DFT results

Calculations on the reaction O-H* + RuO4 → O-RuO3(OH)* on β-Si3N4(0001) with 6.0 OH/nm² and 6.0 NH/nm² (1.50 nm² cell, gas at 10 Pa) with transition-state theory on r2SCAN+rVV10 (remark: this method missed its lab check on sticking probabilities; the product can fall back, so it assumes a further step that takes 1 s; the slab has a lower form) yield a lg(r_net / s⁻¹) per site, competing pathways excluded, T = 150 °C of -19.0, a lg(r_net / s⁻¹) per site, competing pathways excluded, T = 250 °C of -17.7, a lg(r_net / s⁻¹) per site, competing pathways excluded, T = 350 °C of -16.8 and a lg(r_net / s⁻¹) per site, competing pathways excluded, T = 450 °C of -16.2.
Calculations on one He atom on free-standing pristine hexagonal bilayer SiO2 with rev-vdW-DF2 on r2SCAN+rVV10 geometries (remark: r2SCAN+rVV10 missed its lab check on the few such cases measured; partly strain, at r2SCAN+rVV10's lattice constant) yield a permeation transition-state energy relative to the gas phase of 0.109 eV, a diffusion barrier through the sheet, starting from the physisorption site of 0.136 eV and an E(highest point of passage) − E(well inside the opening) of 0.152 eV.
With DFT-r2SCAN, we obtain for C on Si's site next to interstitial H in alpha-quartz SiO2 in P3221 (charge +1) an O Bader charge (one atom, 1.2 Å from the defect center) of -1.47 e, an O Bader charge (one atom, 1.6 Å from the defect center) of -1.37 e, an O Bader charge (one atom, 2.0 Å from the defect center) of -1.38 e, an O Bader charge (one atom, 2.2 Å from the defect center) of -1.35 e, a Si Bader charge (one atom, 2.8 Å from the defect center) of 3.23 e and a Si Bader charge (one atom, 2.9 Å from the defect center) of 3.23 e.
With HSE06 (partly with r2SCAN force constants), we obtain for zinc-blende boron phosphide a phonon cutoff frequency of 25.4 THz, a slow S-wave velocity VS2 averaged over propagation directions of 7.23 km/s, a speed of sound of the fast TA branch averaged over all directions of 7.88 km/s and a compressional wave speed averaged over propagation directions of 11.8 km/s.